Q: What does SOGGA give for ScNi2Ag (space group P4/mmm)?
A: The electronic DOS in a window of about ±0.4 eV centered on the Fermi energy is 0.411 states/eV per atom.

Q: What does hybrid DFT (HSE06) give for a Sb dopant on a Ge site (site 3 of 3) in Ge$_{3}$Bi$_{2}$Te$_{6}$ (space group P1) (site fraction 1/9) (remark: doubtful)?
A: The electronic DOS in a window of about ±0.4 eV centered on the Fermi energy is 0.354 states/eV per atom.

Task: estimate the DFT (r2SCAN) result for a neutral Ni-on-Ga antisite defect in LaNi$_{3}$GaB (space group P$\bar{3}$1m) (36-atom supercell).
Answer: electronic DOS in a window of about ±0.4 eV centered on the Fermi energy 0.549 states/eV per atom

Q: What does DFT (r2SCAN) give for a neutral Hf interstitial in hcp hafnium (36-atom supercell)?
A: The electronic DOS in a window of about ±0.4 eV centered on the Fermi energy is 0.817 states/eV per atom.

Q: What does DFT (r2SCAN) give for a C dopant on a N site in La$_{2}$ZnN$_{2}$ (space group I4/mmm) (site fraction 1/10) (remark: doubtful: the cells may differ in a second way, such as a distortion that only some of them made, so their differences needn't come from the stated change)?
A: The electronic DOS in a window of about ±0.4 eV centered on the Fermi energy is 0.265 states/eV per atom.

Q: What does r²SCAN+SOC give for a vanadium dopant on a Ru site in B2 ruthenium monosilicide (site fraction 1/16)?
A: The electronic DOS in a window of about ±0.4 eV centered on the Fermi energy is 0.315 states/eV per atom.

Task: estimate the GAM result for the neutral Ge vacancy (site 7 of 9) in Sn$_{5}$Ge$_{9}$Si$_{2}$ (space group Cm) (48-atom supercell).
Answer: electronic DOS in a window of about ±0.4 eV centered on the Fermi energy 0.164 states/eV per atom

Task: estimate the hybrid DFT (HSE06) result for a neutral W-on-Se antisite defect (site 2 of 3) in WSn$_{3}$S$_{5}$Se$_{3}$ (space group Cm) (24-atom supercell).
Answer: electronic DOS in a window of about ±0.4 eV centered on the Fermi energy 0.348 states/eV per atom

Q: What does DFT (r2SCAN) give for the neutral Ca vacancy in CaPd$_{2}$O$_{4}$ (space group I4$_{1}$/a) (28-atom supercell)?
A: The electronic DOS in a window of about ±0.4 eV centered on the Fermi energy is 0.772 states/eV per atom.

Task: estimate the WC result for an Ag dopant on a Sn site (10-fold site) in Pt$_{2}$Sn$_{3}$ (space group P6$_{3}$/mmc) (16.7% Ag-doped).
Answer: electronic DOS in a window of about ±0.4 eV centered on the Fermi energy 0.352 states/eV per atom

Task: estimate the hybrid DFT (HSE06) result for neutral interstitial H in ZrRhAs (space group P31m) (27-atom supercell).
Answer: electronic DOS in a window of about ±0.4 eV centered on the Fermi energy 0.294 states/eV per atom

Task: estimate the AM05 result for Ga$_{6}$N$_{5}$Sb (space group Pm).
Answer: electronic DOS in a window of about ±0.4 eV centered on the Fermi energy 0.119 states/eV per atom

Q: What does DFT-LDA give for LaO$_{2}$ (space group P$\bar{1}$)?
A: The electronic DOS in a window of about ±0.4 eV centered on the Fermi energy is 0.744 states/eV per atom.

Task: estimate the r²SCAN+SOC result for Ca$_{2}$PdPtIn (space group C2).
Answer: electronic DOS in a window of about ±0.4 eV centered on the Fermi energy 0.371 states/eV per atom

Q: What does r²SCAN+D3(BJ) give for a neutral O vacancy (next to 1 Al) in Sr4MoAlO8 (space group Cmmm) (28-atom cell)?
A: The electronic DOS in a window of about ±0.4 eV centered on the Fermi energy is 0.161 states/eV per atom, the spin polarization P close to the Fermi level is 93.26 % and the total spin moment per cell is 4 Bohr magnetons.

Task: estimate the optPBE-vdW result for TaNb$_{7}$C$_{4}$ (space group P$\bar{1}$) (long dopant–dopant distance).
Answer: electronic DOS in a window of about ±0.4 eV centered on the Fermi energy 0.462 states/eV per atom

Task: estimate the vdW-DF3-opt1 result for SrYIr4 (space group F-43m).
Answer: electronic DOS in a window of about ±0.4 eV centered on the Fermi energy 0.777 states/eV per atom

Task: estimate the r²SCAN+D3(BJ)-ATM result for a neutral C-on-Si antisite defect (site 2 of 2) in TiMoSi$_{2}$C$_{4}$ (space group P3m1) (32-atom supercell).
Answer: electronic DOS in a window of about ±0.4 eV centered on the Fermi energy 0.335 states/eV per atom

Task: estimate the DFT (PBEsol) result for the neutral Pd vacancy in Sc$_{4}$PdNi$_{2}$Cu (space group R$\bar{3}$m) (32-atom supercell).
Answer: electronic DOS in a window of about ±0.4 eV centered on the Fermi energy 0.756 states/eV per atom

Q: What does hybrid DFT (HSE06) give for the neutral La vacancy in LaAuGa$_{2}$ (space group R$\bar{3}$m) (32-atom supercell)?
A: The electronic DOS in a window of about ±0.4 eV centered on the Fermi energy is 0.396 states/eV per atom.

Task: estimate the hybrid DFT (HSE06) result for Ni substituting for Al (4-fold site) in La2PdAl2 (space group C2/m) (1 in 12).
Answer: electronic DOS in a window of about ±0.4 eV centered on the Fermi energy 0.615 states/eV per atom

Task: estimate the r²SCAN-L result for Hf$_{3}$Rh$_{4}$Pt (space group P4/mmm).
Answer: electronic DOS in a window of about ±0.4 eV centered on the Fermi energy 0.406 states/eV per atom

Q: What does r²SCAN+SOC give for TaSn$_{2}$ (space group Fddd)?
A: The electronic DOS in a window of about ±0.4 eV centered on the Fermi energy is 0.464 states/eV per atom.

Q: What does mBEEF give for a neutral Ni interstitial in Ni$_{3}$Cu$_{3}$S$_{8}$ (space group R$\bar{3}$m) (28-atom supercell)?
A: The electronic DOS in a window of about ±0.4 eV centered on the Fermi energy is 0.628 states/eV per atom.

Q: What does GAM give for VCr$_{3}$Rh$_{20}$ (space group Fmm2)?
A: The electronic DOS in a window of about ±0.4 eV centered on the Fermi energy is 1.271 states/eV per atom.

Task: estimate the hybrid DFT (HSE06) result for Zr12PdIn3 (space group P4/mmm).
Answer: electronic DOS in a window of about ±0.4 eV centered on the Fermi energy 0.809 states/eV per atom

Q: What does hybrid DFT (HSE06) give for a neutral V vacancy (site 3 of 7) in V13Pd3 (space group Amm2) (32-atom cell)?
A: The electronic DOS in a window of about ±0.4 eV centered on the Fermi energy is 0.793 states/eV per atom.

Task: estimate the DFT (r2SCAN) result for a neutral Nb-on-Ta antisite defect (next to 12 Co, 3 Ta and 1 W) in Ta$_{2}$NbWCo$_{8}$ (space group P3m1) (36-atom supercell).
Answer: electronic DOS in a window of about ±0.4 eV centered on the Fermi energy 1.131 states/eV per atom, spin polarization P close to the Fermi level -23.20 %, total spin moment per cell 42.88 Bohr magnetons and max. atomic spin moment m$_{s}$ 1.800 Bohr magnetons

Q: What does r²SCAN+D3(BJ)-ATM give for the neutral Pd vacancy (site 4 of 4) in Pd$_{9}$Au$_{2}$Ag (space group P4/mmm) (24-atom supercell)?
A: The electronic DOS in a window of about ±0.4 eV centered on the Fermi energy is 1.135 states/eV per atom.

Q: What does optB88-vdW give for Mg2ZrFeRh4 (space group P4/mmm)?
A: The electronic DOS in a window of about ±0.4 eV centered on the Fermi energy is 0.423 states/eV per atom, the spin polarization P close to the Fermi level is -18.10 % and the max. atomic spin moment m$_{s}$ is 3.159 Bohr magnetons.

Q: What does DFT (r2SCAN) give for a neutral Se-on-S antisite defect (site 3 of 3) in MoVS$_{3}$Se (space group Pmm2) (24-atom supercell)?
A: The electronic DOS in a window of about ±0.4 eV centered on the Fermi energy is 0.501 states/eV per atom.

Q: What does HSEsol give for V$_{15}$Ru (space group Pm$\bar{3}$m)?
A: The electronic DOS in a window of about ±0.4 eV centered on the Fermi energy is 1.164 states/eV per atom.